Calculated properties

## PtBaGe (P2_13), -1% equibiaxial strain in (001)
PET-OMat-S (machine-learned potential) results
energy relative to the unstrained cell: 1.033 meV/atom
mean in-plane stress, positive in tension: -0.593 GPa

## HgK2SiTe4 (I-42m), [001] axis strained uniaxially by +1.5%
PBEsol results
energy relative to the unstrained cell: 1.015 meV/atom
uniaxial stress, positive in tension: 0.695 GPa

## SnBa4Ge3O12 (P1), +2% equibiaxial strain in (001)
r2SCAN results
remark: doubtful: two programs disagree under PBEsol
energy relative to the unstrained cell: 3.930 meV/atom

## Rb2Si2Se5 (C2/c), -3.6% equibiaxial strain in (001)
PET-OMat-S (machine-learned potential) results
energy relative to the unstrained cell: 4.796 meV/atom
mean in-plane stress, positive in tension: -0.644 GPa

## NiTiGe (P-62m), +1.6% equibiaxial strain in (10-10)
PET-MAD-S 1.6 (machine-learned potential) results
energy relative to the unstrained cell: 5.578 meV/atom
mean in-plane stress, positive in tension: 3.969 GPa

## tetragonal CuSrO2, -2.4% equibiaxial strain in (100)
MACE-MPA-0 (machine-learned potential) results
energy relative to the unstrained cell: 10.16 meV/atom
mean in-plane stress, positive in tension: -5.273 GPa

## NaCs3Te4 (Immm), [001] axis strained uniaxially by +1.6%
PET-OMAD-S (machine-learned potential) results
energy relative to the unstrained cell: 0.873 meV/atom
uniaxial stress, positive in tension: 0.370 GPa

## InGa4N2As3 (R3m), -2.4% uniaxial strain along [11-20]
PBEsol results
energy relative to the unstrained cell: 3.108 meV/atom
uniaxial stress, positive in tension: -1.980 GPa